Simulation summary

| formula | system | method | remark | highest harmonic wavenumber of H [cm-1] | Bader charge of H [e] |
|---|---|---|---|---|---|
| H_O defect, a single H in place of O, in a-InGaZnO4 | charge +1, with H bonded to Ga at 1.58 Å, and 2.75 Å from the nearest O | r2SCAN meta-GGA | a learned potential made the glass; this method's wavenumbers just missed their lab check | 1822 | -0.44 |